Simulation summary

CdGaAsS (R3m), wavelength: 530, thickness: 600, diameter: 10, bias: 0.5, gap: HSE06, bands: semilocal, electron mobility: 1200, hole mobility: 31 by HSE06, with r²SCAN's spin-orbit correction (remark: with an input set by hand) -> calculated bandgap of the photodiode absorber 1.38 eV
HgGaAlSiAs4 (I-4), wavelength: 940, thickness: 600, diameter: 5, bias: 1.2, gap: HSE06, bands: hse06 by HSE06, with r²SCAN's spin-orbit correction -> calculated bandgap of the photodiode absorber 0.82 eV
Cd4SeS3 (Pmn21) by HSE06, with r²SCAN's spin-orbit correction -> calculated bandgap of the photodiode absorber 2.00 eV
CuBO2 (I-42d), wavelength: 193, thickness: 1200, diameter: 40, bias: 3, gap: HSE06, bands: semilocal by HSE06, without spin-orbit coupling -> calculated bandgap of the photodiode absorber 2.90 eV
As2SO8 (Cc), wavelength: 266, thickness: 1200, diameter: 40, bias: 3, gap: HSE06, bands: semilocal by HSE06, with r²SCAN's spin-orbit correction -> calculated bandgap of the photodiode absorber 3.69 eV
In2Ga2AsP3 (C2), wavelength: 670, thickness: 2000, diameter: 20, bias: 3, gap: HSE06, bands: semilocal, shift: 0.12 by HSE06, with r²SCAN's spin-orbit correction and a shift set by hand (remark: with an input set by hand) -> calculated bandgap of the photodiode absorber 1.72 eV
InGaSe3 (Cm), wavelength: 980, thickness: 1500, diameter: 20, bias: 2, gap: HSE06, bands: hse06, shift: -0.5 by HSE06, with r²SCAN's spin-orbit correction and a shift set by hand (remark: with an input set by hand) -> calculated bandgap of the photodiode absorber 0.80 eV
In7As3Te6 (F222), wavelength: 850, thickness: 800, diameter: 10, bias: 2.8, gap: HSE06, bands: hse06 by HSE06, with r²SCAN's spin-orbit correction -> calculated bandgap of the photodiode absorber 0.78 eV
KSiB3 (R-3m), wavelength: 355, thickness: 2000, diameter: 50, bias: 3, gap: HSE06, bands: semilocal by HSE06, without spin-orbit coupling -> calculated bandgap of the photodiode absorber 3.21 eV
calcia (P63/mmc), wavelength: 193, thickness: 2000, diameter: 50, bias: 3, gap: HSE06, bands: semilocal by HSE06, without spin-orbit coupling -> calculated bandgap of the photodiode absorber 5.30 eV
Y4In2O9 (Cmc21), wavelength: 213, thickness: 1200, diameter: 40, bias: 3, gap: HSE06, bands: semilocal by HSE06, with r²SCAN's spin-orbit correction -> calculated bandgap of the photodiode absorber 3.99 eV
SrGe2O5 (Pnma) by HSE06, with r²SCAN's spin-orbit correction -> calculated bandgap of the photodiode absorber 4.56 eV
YCdSnSbO7 (Imma), wavelength: 248, thickness: 2000, diameter: 50, bias: 3, gap: G0W0, bands: semilocal by G0W0 from r²SCAN, with r²SCAN's spin-orbit correction -> calculated bandgap of the photodiode absorber 4.28 eV
SrPb4Te5 (I4/mmm) by HSE06, with r²SCAN's spin-orbit correction -> calculated bandgap of the photodiode absorber 0.54 eV
MgZnGe2As4 (P2221), wavelength: 630, thickness: 500, diameter: 5, bias: 0, gap: HSE06, bands: semilocal by HSE06, with r²SCAN's spin-orbit correction -> calculated bandgap of the photodiode absorber 1.12 eV
CdSb-type zinc monoarsenide, wavelength: 850, thickness: 600, diameter: 5, bias: 1.2, gap: HSE06, bands: hse06 by HSE06, with r²SCAN's spin-orbit correction -> calculated bandgap of the photodiode absorber 0.90 eV
Na2MgH4 (I4/mmm), wavelength: 248, thickness: 2000, diameter: 50, bias: 3, gap: HSE06, bands: semilocal by HSE06, without spin-orbit coupling -> calculated bandgap of the photodiode absorber 4.53 eV
Cd2SeS (Pna21), wavelength: 405, thickness: 500, diameter: 20, bias: 1.2, gap: HSE06, bands: semilocal by HSE06, with r²SCAN's spin-orbit correction -> calculated bandgap of the photodiode absorber 1.82 eV
ScWN3 (R-3), wavelength: 355, thickness: 2000, diameter: 80, bias: 5, gap: HSE06, bands: semilocal by HSE06, with r²SCAN's spin-orbit correction -> calculated bandgap of the photodiode absorber 2.74 eV
chalcopyrite CdSiSb2, wavelength: 850, thickness: 800, diameter: 10, bias: 2.8, gap: HSE06, bands: hse06 by HSE06, with r²SCAN's spin-orbit correction -> calculated bandgap of the photodiode absorber 0.80 eV
pyrochlore indium pyrosilicate, wavelength: 248, thickness: 2000, diameter: 80, bias: 5, gap: HSE06, bands: semilocal by HSE06, with r²SCAN's spin-orbit correction -> calculated bandgap of the photodiode absorber 3.71 eV
LiBiSiS4 (P4/nbm), wavelength: 355, thickness: 2000, diameter: 80, bias: 5, gap: HSE06, bands: semilocal by HSE06, with r²SCAN's spin-orbit correction -> calculated bandgap of the photodiode absorber 1.63 eV
magnesium tin nitride (Cmmm), wavelength: 470, thickness: 500, diameter: 20, bias: 1.2, gap: HSE06, bands: semilocal by HSE06, with r²SCAN's spin-orbit correction -> calculated bandgap of the photodiode absorber 1.99 eV
HfNbN3 (R-3), wavelength: 355, thickness: 2000, diameter: 80, bias: 5, gap: HSE06, bands: semilocal by HSE06, with r²SCAN's spin-orbit correction -> calculated bandgap of the photodiode absorber 2.62 eV
RhSbSe (Pbca), wavelength: 980, thickness: 1000, diameter: 20, bias: 1, gap: HSE06, bands: hse06 by HSE06, with r²SCAN's spin-orbit correction -> calculated bandgap of the photodiode absorber 1.07 eV
Zn6Ge5SiAs12 (I-4), wavelength: 630, thickness: 500, diameter: 5, bias: 0, gap: HSE06, bands: semilocal by HSE06, with r²SCAN's spin-orbit correction -> calculated bandgap of the photodiode absorber 1.12 eV
Ca2In2O5 (Cmcm), wavelength: 248, thickness: 2000, diameter: 80, bias: 5, gap: HSE06, bands: semilocal by HSE06, with r²SCAN's spin-orbit correction -> calculated bandgap of the photodiode absorber 3.92 eV
Ruddlesden-Popper Ba2SnO4 (I4/mmm), wavelength: 248, thickness: 2000, diameter: 50, bias: 3, gap: HSE06, bands: semilocal, shift: 0.19 by HSE06, with r²SCAN's spin-orbit correction and a shift set by hand (remark: with an input set by hand) -> calculated bandgap of the photodiode absorber 4.64 eV
KZnInAs2 (Pnma), wavelength: 850, thickness: 1500, diameter: 30, bias: 3, gap: HSE06, bands: hse06 by HSE06, with r²SCAN's spin-orbit correction -> calculated bandgap of the photodiode absorber 0.85 eV
CdZn2Ge3As2P4 (Fdd2) by HSE06, with r²SCAN's spin-orbit correction -> calculated bandgap of the photodiode absorber 1.53 eV
In2Al3BiSb4 (R3m), wavelength: 940, thickness: 800, diameter: 10, bias: 2.8, gap: HSE06, bands: hse06 by HSE06, with r²SCAN's spin-orbit correction -> calculated bandgap of the photodiode absorber 0.71 eV
InAl4Bi2Sb3 (I-4m2) by HSE06, with r²SCAN's spin-orbit correction -> calculated bandgap of the photodiode absorber 0.74 eV